Simulation summary

Fe2Ni in I4/mmm, (110) surface / r²SCAN / surface energy γ 2.16 J/m²
Na2TiCl6 in P-3m1, temperature: 300 / Boltzmann equation in the hybrid HSE06 / mean ratio of phonon linewidth to phonon frequency at 300 K from the Boltzmann equation with HSE06 force constants 14.30 %
CuGeSiAsTe in P21/c / r²SCAN / V/N 24.3 Å³/atom
ThNiCuSi2 in I-4m2, (116) surface, no spin / GGA-PBEsol / work function φ 3.80 eV
LN-type ZnSnO3 / HSE / theoretical direct band gap 3.13 eV / theoretical fundamental gap including spin–orbit effects 3.12 eV [measured: band gap 3.4 eV]
Ti16O31 in Amm2 / r2SCAN+U / formation energy -3.24 eV atom⁻¹
ThOs4Sb12 in Im-3 / r²SCAN / compression modulus 114 GPa
Mg2Ti3O8 in P-1, (110)-oriented surface / r²SCAN / surface energy γ 1.00 J/m²
Bi2OSe2 in P4/nmm, carriers: holes / a model fitted to full electron-phonon transport (PBEsol, on bands fitted to HSE06's, with spin-orbit coupling) / optimised power factor S²σ for hole doping (directional mean, model calibrated on full matrix elements) 33 μW/(cm K²)
stannite Cu2HgSiTe4 in I-42m, (103)-oriented surface / r²SCAN / surface energy γ 0.38 J/m²
Li15Al2N2 in P3m1, no spin / r²SCAN / formation energy -0.31 eV atom⁻¹
TlGeO3 in Pm-3m / r2SCAN+rVV10 / total magnetic moment per atom 0.00 μ_B/atom
CsAu2 in Immm / r2SCAN, from the optical spectrum / Drude plasma frequency 4.20 eV
IrPd4ZnGe in P4/mmm / r²SCAN / formation energy -0.19 eV atom⁻¹
K2Li4Lu4O9 in C2/m / HSE / total magnetic moment per atom 0.00 μ_B/atom
Sr4La4Al6HfWO24 in C2/m / HSE (remark: with a line 91% as strong at 824 cm⁻¹) / HSE06 Raman shift of the most intense line 935 1/cm
VSiB in Cmcm, spin-orbit: if heavy / r²SCAN / ρ(300 K) for 8 nm × 8 nm wire (r2SCAN, SOC-corrected where applicable) 25.3 μΩ-cm
Be2GeB2O7 in Imm2 / HSE / theoretical direct band gap 4.47 eV
NaAgGaAlO4 in P2/m / r2SCAN+rVV10 (remark: or more) / maximum eigenvalue of the hole effective-mass tensor 50 m0
SrZn2P2 in P-3m1 / DD-RSH-CAM with spin-orbit coupling / offset of the lowest direct gap above the band gap calculated with DD-RSH-CAM 0.48 eV
Os8Al4Ge3Si6 in Cc, (001) surface / GGA-PBEsol (remark: may be polar) / surface energy γ 2.07 J/m²
Sr2InO(OH)3 in R3m, gap: G0W0 / the Bethe-Salpeter equation (on r2SCAN's bands) / E_b^BSE (lowest singlet exciton) 0.604 eV / splitting between the lowest singlet exciton and the first bright exciton 0.000 meV / energy of the first non-dark singlet exciton relative to the lowest singlet 0.000 meV / total oscillator strength of the lowest bright exciton 3.42 per nm³ / oscillator strength of the first bright exciton along its strongest polarization direction 5.1 per nm³ / E(S_1) − E(T_1) 298.5 meV
ordered Ta0.75Nb0.25Tc in Im-3m / r²SCAN / shear modulus 137 GPa / modulus of elasticity in tension 352 GPa
TiSeO4 in Pna21 / HSE / theoretical bandgap 3.90 eV
TaO(PO4) in Imm2 / r²SCAN / compression modulus 176 GPa
Cu13Cd2Sn3 in I-4m2 / r2SCAN, Reuss's bound at 300 K / Reuss bulk modulus K_R at 300 K (r2SCAN) 110.7 GPa
Al3B in R-3m, (01-18)-oriented surface / r²SCAN / surface energy γ 1.10 J/m²
ZnBe2O3 in Cmc21 / HSE / theoretical bandgap 5.75 eV
V5MoN6 in P-62m / r²SCAN / r2SCAN resistivity of a square wire of width 8 nm at 300 K 19.8 μΩ-cm
CaCoO3 in Pnma, (121)-oriented surface / r²SCAN / work function φ 5.87 eV
Ga2AlN3 in P3m1, temperature: 300 / Boltzmann equation in PET-MAD, on a structure that the potential relaxed and DFT didn't / mean LTC at 300 K (phonon Boltzmann equation, machine-learned force field) 140.57 W/mK / largest eigenvalue of the κ_l tensor at 300 K (MLIP + BTE) 156.48 W/mK / MLIP-BTE phonon thermal conductivity at 300 K, minimised over all directions 108.74 W/mK / anisotropy factor κ_lat(max)/κ_lat(min) at T = 300 K from the BTE with MLIP force constants 1.44 / mean phonon thermal conductivity κ_ph at 300 K for isotopically pure material (Boltzmann transport, machine-learned force field) 157.49 W/mK / MLIP-BTE average phonon linewidth normalized by frequency at 300 K 0.25 %
h-MgO in P6_3/mmc, (0001)-oriented surface / r²SCAN / surface energy γ 0.96 J/m² [measured: MgO (Fm-3m): mean surface energy 1 J/m² (298 K, in vacuum or inert gas)]